TiC [#225], Os diffusing by the vacancy mechanism, C sublattice, paired with V_C, rich limits at the elemental references or the onset of spontaneous vacancy formation, other compounds not considered by optB86b-vdW on r2SCAN geometries (remark: the same calculation in r2SCAN missed its lab check; an upper bound; diffusion in real samples may be far faster) → activation energy of diffusion with equilibrium vacancies, Ti-rich 1.13 eV, activation energy of diffusion with equilibrium vacancies, C-rich 1.99 eV
TaN [P-62m], Mg migration by the vacancy mechanism, on Ta's site, paired with a vacancy of Ta, rich limits set by the pure elements or spontaneous vacancies, ignoring other compounds by PBEsol on r2SCAN geometries (remark: the same calculation in r2SCAN missed its lab check; may not be converged with the cell's size; diffusion in real samples may be far faster) → activation energy of diffusion with equilibrium vacancies, Ta-rich 7.43 eV, activation energy of diffusion with equilibrium vacancies, N-rich 4.74 eV
TaC [#225], In diffusing by the vacancy mechanism, C sublattice, paired with V_C, rich limits at the elemental references or the onset of spontaneous vacancy formation, other compounds not considered by RPBE on r2SCAN geometries (remark: the same calculation in r2SCAN missed its lab check; diffusion in real samples may be far faster) → activation energy of diffusion with equilibrium vacancies, Ta-rich 2.69 eV, activation energy of diffusion with equilibrium vacancies, C-rich 3.11 eV
RhSi [#62], Cd diffusing by the vacancy mechanism, at a Si lattice site with a paired Si vacancy, cell axes ordered b < a < c, rich limits bounded by the pure elements or by spontaneously forming vacancies, no competing compounds included by DFT (r2SCAN) (remark: this method missed its lab check; diffusion in real samples may be far faster) → activation energy of diffusion with equilibrium vacancies, Rh-rich 2.04 eV, activation energy of diffusion with equilibrium vacancies, Si-rich 3.73 eV
TiSi [Pnma], Re migration by the vacancy mechanism, on Ti's site, paired with a vacancy of Ti, axes b < c < a, rich limits set by the pure elements or spontaneous vacancies, ignoring other compounds by RPBE on r2SCAN geometries (remark: the same calculation in r2SCAN missed its lab check; diffusion in real samples may be far faster) → activation energy of diffusion with equilibrium vacancies, Ti-rich 5.94 eV, activation energy of diffusion with equilibrium vacancies, Si-rich 4.46 eV
Hf [#194], Nb diffusing by the vacancy mechanism, occupying the Hf lattice site, associated with a missing Hf atom by PBEsol on r2SCAN geometries (remark: the same calculation in r2SCAN missed its lab check on differences between solutes) → Q with thermal equilibrium vacancies 3.01 eV, Q at fixed vacancy concentration 0.65 eV
VN [#187], Ag diffusing by the vacancy mechanism, N sublattice, paired with V_N, rich limits at the elemental references or the onset of spontaneous vacancy formation, other compounds not considered by DFT (r2SCAN) (remark: this method missed its lab check; an upper bound; diffusion in real samples may be far faster) → activation energy of diffusion with equilibrium vacancies, V-rich 3.58 eV, activation energy of diffusion with equilibrium vacancies, N-rich 6.29 eV
Ta2AlC [P63/mmc], Mo migration by the vacancy mechanism, on Al's site, paired with a vacancy of Al by PBEsol on r2SCAN geometries (remark: the same calculation in r2SCAN missed its lab check; diffusion in real samples may be far faster) → activation energy of diffusion with equilibrium vacancies, referenced to bulk Al 4.33 eV